First-principles data

Task: estimate the LAK on r²SCAN geometries result for an H atom (of a hydroxyl; nearest O at 0.989 and 1.92 Å; its O has Ga at 1.95 Å (which has 4 O), In at 2.40 Å (6 O), In at 2.58 Å (6 O)) at interstitial H (charge -1; as a hydroxyl; nearest metals Ga at 2.4 Å, In at 2.8 Å, In at 3.0 Å, In at 3.1 Å and In at 3.1 Å) in amorphous In-Ga-Zn oxide (In:Ga:Zn = 10:1:1) (remark: such values missed their lab check, which had only other elements; a learned potential made the glass; metals trap two of the electrons, and in HSE06 such forms are almost never as stable as charge +1; includes a lasting rearrangement of the glass).
Answer: ²H quadrupolar coupling constant (C_Q) 0.228 MHz and asymmetry parameter η of the electric field gradient tensor 0.10

Q: What does r²SCAN+rVV10 give for an Au(100) substrate with a pseudomorphic Ag coating?
A: The film strain from lattice mismatch, own FCC (100) reference (+ = tensile, − = compressive) is 0.6 %.

Q: What does ωB97X-D3(BJ) give for gaseous WH2Cl4⁺ (doublet, rearranged, cation of: tetrachlorodihydridotungsten)?
A: The minimum W-H distance is 2.439 Å and the minimum W-Cl distance is 2.179 Å.

Q: What does rev-vdW-DF2 give for bond scission in adsorbed SiCH₂CHCH₂ yielding CH₂CHCH₂* + Si* on the Co/Si termination of CoSi(100)?
A: The d(C–Si) at the transition state for the bond being cleaved is 2.23 Å, the ν‡ (magnitude of the imaginary frequency, fixed slab) is 76 cm⁻¹, the Bader charge on the adsorbate in the transition state (net) is -0.57 e and the ZPE correction to E_a,fwd is -0.03 eV.

Task: estimate the B2GP-PLYP-D3(BJ)//ωB97X-D3(BJ) result for the gas-phase ion-pair formation e⁻ + AlMeCl2 → AlMeCl⁺ + Cl⁻ + e⁻ (remark: not checked against measurements).
Answer: thermochemical threshold at 0 K 8.45 eV

Q: What does RPBE//PBE0-D3(BJ) give for the gas-phase reaction SiHBr3 → SiBr3 + H (remark: not checked against measurements)?
A: The enthalpy of reaction at 298 K is 328.4 kJ/mol.

Task: estimate the r²SCAN-D4//ωB97X-D3(BJ) result for CF₃CH₂CF₃ → CF₃CH₂CF₂ + F (gas phase) (parent molecule: 1,1,1,3,3,3-hexafluoropropane) (remark: not checked against measurements).
Answer: ΔE_diss(0 K) 5.21 eV

Task: estimate the rev-vdW-DF2 result for Mo(N(CH3)2)4 adsorbed on Mo(110) precovered with 9.1 O per nm² (lateral cell area: 1.75 nm²).
Answer: shortest Mo-Mo bond length at the adsorbate/surface interface 2.74 Å, shortest N-Mo distance (adsorbate N, surface Mo) 2.18 Å, shortest H-Mo distance (adsorbate H, surface Mo) 2.17 Å, longest intra-adsorbate Mo-N bond length 2.13 Å and longest intra-adsorbate C-N bond length 1.49 Å

Task: estimate the RPBE result for the Σ3 [11̄0] (221̄)/(001) ATGB in rocksalt TiN (remark: not checked against measurements).
Answer: work of separation (W_sep) 1.66 J/m²

Q: What does DLPNO-CCSD(T)/CBS//B3LYP-D4 plus ωB97M-V/SMD solvation with no outer waters and a literature proton hydration energy give for the aqueous-phase deprotonation step [Sb(C₄H₄O₆)(OH)(H₂O)] → [Sb(C₄H₃O₆)(OH)]⁻ + H₂O + H⁺ (ligand, in any protonation state: L-tartrate) (remark: the same calculation in ωB97M-V/SMD missed its lab check; the method's mean absolute error on like measurements is 4.4 log units)?
A: The −log₁₀ K_a (T = 25 °C) is 3.2.

Q: What does DFT (LDA) give for wurtzite Al₀.₆₇Sc₀.₃₃N with 4.17% Hf on the cation sublattice and 4.17% C on the anion sublattice (zero stress, one Al₃₀Sc₁₆Hf₂C₂N₄₆ special quasirandom structure (SQS))?
A: The v_L along c at constant D is 7.96 km s⁻¹.

Task: estimate the LAK with a full core hole on r²SCAN geometries result for an O atom (neighbours Ga at 1.83 Å (which has 4 O), In at 2.12 Å (5 O), In at 2.14 Å (6 O); 3.62 Å from the defect) at an O vacancy (charge 0; the missing O was bonded to 2 In and 1 Ga; nearest metals Ga at 1.6 Å, In at 2.0 Å, In at 2.6 Å, In at 2.9 Å and In at 3.7 Å) in amorphous In-Ga oxide (In:Ga = 3:1) (1 eV broadening, energy scale calibrated to ZnO's measured peak) (remark: not checked against measurements; a learned potential made the glass).
Answer: σ_peak (O K-edge absorption, 1st of 2 peaks) 1.13 Mb and O K-edge absorption cross section at the 2nd of 2 peaks 0.82 Mb